First-principles data

Q: What does PET-MAD-S 1.6 (machine-learned potential) give for hafnium zirconium nitride (HfZrN$_2$) (space group P-6m2, No. 187) ((0001) biaxial strain, ε = -3.6%)?
A: The lowest optical-branch frequency at the BZ center (negative for an imaginary mode) is 174.7 cm-1.

Q: What does MACE-MPA-0+D3(BJ) (machine-learned potential) give for Hf$_2$SSe$_3$ (space group P-3m1, No. 164) (P-3m1 ordering, 25% unlike pairs)?
A: The atomic volume is 23 Å^3/atom.

Q: What does WC give for tantalum niobium carbide (TaNbC) (space group Cm, No. 8) (remark: doubtful: it includes the strain energy of another functional's geometry)?
A: The total-energy difference E − E(ordered Pm) is -0.511 meV atom⁻¹.

Q: What does HSE06@PBE give for Ga$_4$Se$_3$S (space group P3m1, No. 156)?
A: The calculated minimum vertical band gap is 1.868 eV.

Task: estimate the SevenNet-l3i5 (machine-learned potential) result for SnMg$_2$SiN$_4$ (space group C2, No. 5) ((001) biaxial strain, ε = +3.6%).
Answer: energy relative to the unstrained structure 24.65 meV atom⁻¹ and avg. in-plane stress (+ = tension) 8.513 GPa

Q: What does DFT (PBE) give for cadmium arsenide (CdAs$_2$) (space group I4$_1$22, No. 98)?
A: The atomic volume is 27 Å^3/atom.

Task: estimate the SevenNet-0 (machine-learned potential) result for scandium copper indium oxide (ScCu$_2$InO$_4$) (space group P2/m, No. 10).
Answer: B$_0$ 130 GPa

Q: What does DFT (PBEsol) give for hafnium nitride (HfN) (space group F-43m, No. 216) (remark: doubtful)?
A: The mean Fermi speed is 7.499 10⁵ m/s.

Task: estimate the DFT (PBEsol) result for a sheet of strontium hafnium selenide (SrHfSe$_6$).
Answer: DOS near E$_F$ (about ±0.2 eV) 0.323 states/eV per atom

Q: What does rSCAN give for rutile GeO2 (space group P42/mnm) (remark: doubtful: it includes the strain energy of another functional's geometry)?
A: The energy relative to the C2/c phase is -143.6 meV atom⁻¹.

Task: estimate the DFT-LDA result for hafnium titanium selenide (HfTiSe$_4$) (space group P-3m1, No. 164) (+2% axial strain in the [11-20] direction).
Answer: DOS near E$_F$ (about ±0.2 eV) 0.210 states/eV per atom

Q: What does rVV10 give for copper tin zinc oxide (CuSn$_2$ZnO$_4$) (space group P4/nmm, No. 129)?
A: The crystallographic density D$_x$ is 5.783 g/cm3, the average nearest-neighbour interatomic distance is 2.071 Å, the unit-cell edge length a is 3.888 Å, the unit-cell parameter c is 16.35 Å and the mean Cu-site bond distance (CN = 4) is 1.984 Å.

Task: estimate the DFT (PBE) result for NiAgSi4 (space group P4/mmm).
Answer: DOS near E$_F$ (about ±0.2 eV) 0.368 states/eV per atom

Task: estimate the PET-OMAD-S+D3(BJ) (machine-learned potential) result for HgZnSSe (space group R3m, No. 160) ((0001) biaxial strain, ε = -1%).
Answer: energy relative to the unstrained structure 1.498 meV atom⁻¹ and avg. in-plane stress (+ = tension) -1.056 GPa

Q: What does DFT (PBE) give for AlWNb intermetallic (space group Imm2, No. 44) (pressure: 16 GPa)?
A: The unit-cell edge length a is 2.674 Å, the unit cell dimension b is 4.207 Å, the unit-cell parameter c is 8.244 Å, the crystallographic density D$_x$ is 10.88 g/cm3, the average nearest-neighbour interatomic distance is 2.674 Å and the mean Nb-site bond distance (CN = 12) is 2.805 Å.

Task: estimate the LDA (VWN) result for lithium gallium bromide (LiGaBr$_4$) (space group Cmmm, No. 65).
Answer: hole effective mass (harmonic mean over directions) 1.035 mₑ

Task: estimate the PET-OMat-S (machine-learned potential) result for scandium gallium aluminum nitride (ScGa$_2$Al$_3$N$_6$) (space group Cm, No. 8).
Answer: atomic volume 12 Å^3/atom

Q: What does DFT (PBE) give for a sheet of nickel bromide (NiBr$_2$) (in the unit cell of NiCl$_2$)?
A: The average nearest-neighbour interatomic distance is 2.504 Å, the thickness between the outermost atoms is 2.974 Å and the mean Br-site bond distance (CN = 3) is 2.504 Å.

Q: What does SevenNet-0 (machine-learned potential) give for HfZrW2Cr2 (space group Imm2)?
A: The atomic volume is 17 Å^3/atom.

Q: What does MACE-MPA-0 (machine-learned potential) give for La3AlO6 (space group P3m1)?
A: The lowest optical-branch frequency at the BZ center (negative for an imaginary mode) is -221.1 cm-1.

Task: estimate the SevenNet-0 (machine-learned potential) result for Sr$_2$NI (space group R-3m, No. 166).
Answer: lowest optical-branch frequency at the BZ center (negative for an imaginary mode) 62.63 cm-1

Q: What does HSE06@PBE give for magnesium cadmium zinc sulfide (Mg$_2$CdZnS$_4$) (space group I-42m, No. 121) ((001) biaxial strain, ε = -1.2%)?
A: The calculated minimum vertical band gap is 3.293 eV.

Experimentally, unstrained GaN (hexagonal, P63mc) has a = 3.19, c = 5.19 Å. Experimentally, unstrained GaN (wurtzite, P63mc) has a density of 6.15 g/cm³ (300 K).
Q: What does DFT (PBE) give for wurtzite GaN (space group P6$_3$mc, No. 186) ((0001) biaxial strain, ε = +0.75%)?
A: The unit-cell edge length a is 3.243 Å, the unit-cell parameter c is 5.226 Å, the crystallographic density D$_x$ is 5.844 g/cm3, the average nearest-neighbour interatomic distance is 1.977 Å, the shortest Ga–neighbor distance in the first coordination shell is 1.977 Å and the longest Ga bond length in the first coordination shell is 1.977 Å.

Task: estimate the GLLB-SC result for a sheet of Ga$_4$N$_3$Cl$_3$.
Answer: effective mass of electrons 0.37 mₑ